Na3AgS2 [Ibam]
functional: DFT-r2SCAN
frequency of the most intense IR-active phonon: 229 cm-1
highest infrared intensity among the vibrational modes: 285 km/mol
infrared intensity sum: 1005 km/mol
wavenumber of the highest-lying longitudinal polar phonon: 339 cm-1

Ba2Sr(BO3)2 [R-3m]
functional: DFT-r2SCAN
298 K rms displacement ⟨u_c²⟩^(1/2) of oxygen atoms: 0.136 Å
rms vibrational amplitude of oxygen in a direction perpendicular to c at 298 K: 0.098 Å

GaCr₄Se₈ [F4̄3m, no. 216], at 600 K
functional: DFT-r2SCAN
cubic force at classical thermal amplitudes (% of harmonic): 26
percentage share of four-phonon interactions in the scattering of heat-conducting phonons: 12
coherences' conductivity κC as a percentage of total lattice thermal conductivity: 5

AgBi(CO₃)₂ [C2/c, no. 15]
functional: DFT-r2SCAN
static relative permittivity: 16.4

BiIn2SbO8 [Cmmm]
functional: DFT-r2SCAN
rms vibrational amplitude of Sb in the a direction at 298 K: 0.054 Å
Sb rms displacement from equilibrium along b, ⟨u_b²⟩^(1/2), at 298 K: 0.065 Å
298 K rms displacement ⟨u_c²⟩^(1/2) of antimony atoms: 0.050 Å
rms vibrational amplitude of O in the a direction at 298 K: 0.085 Å
O rms displacement from equilibrium along b, ⟨u_b²⟩^(1/2), at 298 K: 0.098 Å
298 K rms displacement ⟨u_c²⟩^(1/2) of oxygen atoms: 0.068 Å

Cs3V2Cl9 [P63/mmc]
functional: r2SCAN+U+rVV10
298 K rms displacement ⟨u_c²⟩^(1/2) of cesium atoms: 0.163 Å
rms vibrational amplitude of cesium in a direction perpendicular to c at 298 K: 0.153 Å
298 K rms displacement ⟨u_c²⟩^(1/2) of vanadium atoms: 0.127 Å
rms vibrational amplitude of vanadium in a direction perpendicular to c at 298 K: 0.130 Å
298 K rms displacement ⟨u_c²⟩^(1/2) of chlorine atoms: 0.153 Å
rms vibrational amplitude of chlorine in a direction perpendicular to c at 298 K: 0.148 Å

Cu6SnWSe8 [F-43m]
functional: DFT-r2SCAN
Cu-projected mean phonon frequency: 132 cm-1
Sn-projected mean phonon frequency: 140 cm-1
W-projected mean phonon frequency: 161 cm-1
Se-projected mean phonon frequency: 163 cm-1

Ca₄Nb₂O₉ [P2₁/c, no. 14]
functional: DFT-r2SCAN
shortest Nb–O bond length: 1.90 Å
shortest Ca–O bond length: 2.26 Å